Computed values

[r2SCAN meta-GGA] CsNaS (R3̄m): computed smallest valence-to-conduction band gap at the same k-point = 2.577 eV